DFT results

Crystal  Theory  Specific interface energy γ$_i$ [J/m^2]
Ti5Si3 on Ge(001)  r2SCAN meta-GGA  0.83
ScPt$_3$/CdTe(110) stack  r2SCAN meta-GGA  0.88
MgAg/InP(100) stack  r2SCAN meta-GGA  0.35
Ni$_3$Si/Si(110) stack, with Se segregation  r2SCAN meta-GGA  0.59
Hf$_2$Cu/F-terminated diamond(100) stack  r2SCAN meta-GGA  -2.33
Ti/In$_2$AsP(110) stack  r2SCAN meta-GGA  -1.66
VAu$_2$/Ge(110) stack  r2SCAN meta-GGA  0.79
WIr$_3$/BP(001) stack  r2SCAN meta-GGA  1.76
ScIn$_3$/Cd$_2$SeTe(001) stack  r2SCAN meta-GGA  -0.20
La$_3$Se$_4$/β-Ga$_2$O$_3$(001) stack  r2SCAN meta-GGA  -0.36
VP$_4$/InAlAs$_2$(110) stack  r2SCAN meta-GGA  1.28
HfGa3 on GaAs(001)  r2SCAN meta-GGA  0.85
Hf$_3$Si$_2$/AlAs(110) stack  r2SCAN meta-GGA  1.17
ScRu on InGaP2(001)  r2SCAN meta-GGA  -0.70
Hf5Si3 on Si(110), with segregated S  r2SCAN meta-GGA  0.51
Nb$_3$Ga$_2$/InAlAs$_2$(001) stack  r2SCAN meta-GGA  0.64